First-principles data

formula, case, functional, remark, ¹¹⁵In C_Q [MHz]
a-InGaZnO4 at a low density of 5.53 g/cm³, "In atom (bonded to 5 O; 3.77 Å from the defect) at interstitial H (charge -1; as a hydroxyl; nearest metals Zn at 2.3 Å, In at 2.5 Å, In at 2.6 Å, In at 3.0 Å and Ga at 3.5 Å)", LAK on r2SCAN geometries, "such values missed their lab check, which had only other elements; a learned potential made the glass; metals trap two of the electrons, and in HSE06 such forms are almost never as stable as charge +1; includes a lasting rearrangement of the glass", 316